Computed values

crystal; symmetry; case; theory; remark; result
ScF₃(100) (6-fold coordinated site); -; reaction Sc(OCH3)* + F* + CH3OH(g) → Sc(OCH3)2* + HF(g) at a top Sc atom (originally bonded to 6 F), cell area 1.62 nm²; RPBE//r²SCAN+rVV10; not checked against measurements; reaction energy of the ligand uptake step 0.76 eV
a-In–Ga–Zn–O with cation ratio In:Ga:Zn = 5:1:6; -; "Zn atom (bonded to 4 O; 2.74 Å from the defect) at two interstitial H from a split H2 (charge 0; as one H on metal and a hydroxyl; the metals nearest to either H are Zn at 1.7 Å, Zn at 1.8 Å, In at 2.7 Å, Zn at 2.7 Å and Zn at 2.7 Å)"; r²SCAN; "not checked against measurements; a learned potential made the glass; with the core hole its sign may differ"; "initial-state Zn 1s core-level binding energy shift relative to the Zn average in the defect-free film 0.21 eV; ΔE_B(Zn 1s, initial state) with respect to the same site in the defect-free cell -0.04 eV"
cubic AlSb; F4̄3m; platinum in an interstitial position, each chemical potential set to the energy per atom of the pure element; r²SCAN+rVV10 with HSE06 band edges; "a lower state may be missing; not checked against measurements"; "formation energy (E_F = E_g/2) 0.60 eV; favoured charge state with the Fermi energy at the middle of the band gap 0.00 e"
zinc-blende CdTe; F4̄3m; pair made of substitutional indium on the cadmium site and substitutional phosphorus on the tellurium site, charge 0, C3v symmetry, atom: the defect's P, with 1 In and 3 Cd as neighbours; r²SCAN; -; "on-site force constant along the stiffest axis (all other atoms fixed) 9.69 eV/Å²; on-site IFC (intermediate axis, other atoms fixed) 8.53 eV/Å²; on-site force constant along the softest direction (all other atoms fixed) 8.52 eV/Å²"
clean Mo(110) surface; -; O atom (bonded to C, and to Mo of the surface) of intact adsorbed Cr(CO)6, 0.89 nm⁻² coverage; r²SCAN on r²SCAN+rVV10 geometries; -; "ground-state q_Bader(O) -1.14 e; Bader charge of O with the core hole (hole charge included) -0.77 e; increase in the adsorbate's Bader electron population with the core hole (an overestimate of the charge transfer) 0.86"
a-In–Ga–Zn–O with cation ratio In:Ga:Zn = 1:1:4; -; "O atom (bonded to 1 Ga and 2 Zn; 3.06 Å from the defect) at an O vacancy with one H 4.2 Å away (charge -1; as H on metal; the missing O was bonded to 4 Zn; the metals nearest to the vacant site are Zn at 1.5 Å, Zn at 1.7 Å, In at 2.1 Å, Zn at 2.7 Å and Zn at 3.3 Å)"; HSE06 on r²SCAN geometries; "such values missed their lab check; a learned potential made the glass; it may ionize in a larger cell; metals trap two of the electrons, and in HSE06 such forms are almost never as stable as charge +1"; NQCC C_Q for ¹⁷O 5.24 MHz
diamond-cubic Ge; Fd3̄m; pair made of a substitutional carbon atom and a substitutional silicon atom, at the measured lattice, charge 0, C3v symmetry, atom: the defect's Si, with 1 C and 3 Ge as neighbours; r²SCAN; -; "on-site force constant along the stiffest axis (all other atoms fixed) 12.5 eV/Å²; on-site IFC (intermediate axis, other atoms fixed) 11.5 eV/Å²; on-site force constant along the softest direction (all other atoms fixed) 11.5 eV/Å²"
aqueous conversion of [TeO(C3H2O4)(OH)4]²⁻ (octahedral, singlet, ligand bound by 1 carboxyl O) to [TeO2(C3H2O4)(OH)2]²⁻ (octahedral, singlet, ligand bound by 2 carboxyl O); -; "balanced by liquid water; ligand, in any protonation state: malonate"; LC-ωPBE-D3(BJ)/SMD//B3LYP-D4 with no outer waters; not checked against measurements; standard Gibbs free energy change at 25 °C 16.6 kJ mol⁻¹
m-HfO₂; -; substitutional silver on the hafnium site, charge +2, spin 1/2, about C1 symmetry, nucleus: Hf with 7 O at 2.01 to 2.28 Å, 2.2 Å from the atom with the most spin, mean of 2 alike; PBEsol on HSE06 geometries; the isotropic part lacks core polarization; "¹⁷⁷Hf Fermi contact hyperfine interaction -11.1 MHz; axial part (A∥ − A_iso)/2 of the ¹⁷⁷Hf hyperfine tensor 0.56 MHz"
alpha-cristobalite SiO₂ (101) surface carrying 4.9 × 10¹⁴ single silanols/cm²; -; band of the Hf-H stretch of HfH bonded to two Cl and two O (one mode per cell) at the reacting site after the step O-HfCl3* + H2 → O-HfHCl2* + HCl (earlier: HfCl4 binds at O-H and loses Cl as HCl), simulation cell of 1.6 nm²; HSE06-D3(BJ); the product may have lower forms; d_avg of the bonds involved in the stretching mode 1.837 Å
4H-SiC; P6₃mc; pair made of substitutional beryllium on the silicon site and substitutional phosphorus on the silicon site, 4H polytype, charge 0, C1 symmetry, local vibrational mode: the 3rd highest of 3, mainly a stretch of C-Be, in a phonon gap; r²SCAN; its lab check passed, but had no case like this; Δν_harm (¹²C→¹³C, one C at 1.78 Å from defect P) -13.9 1/cm
non-crystalline In-Zn oxide of metal composition In:Zn = 1:2; -; "In atom (bonded to 4 O; 3.62 Å from the defect) at an O vacancy (charge 0; the missing O was bonded to 1 In and 3 Zn; nearest metals Zn at 1.6 Å, In at 1.6 Å, Zn at 2.2 Å, Zn at 2.8 Å and In at 3.3 Å)"; r²SCAN; "not checked against measurements; a learned potential made the glass; it may ionize in a larger cell; with the core hole its sign may differ"; "initial-state In 1s core-level binding energy shift relative to the In average in the defect-free film 0.23 eV; ΔE_B(In 1s, initial state) with respect to the same site in the defect-free cell 0.08 eV"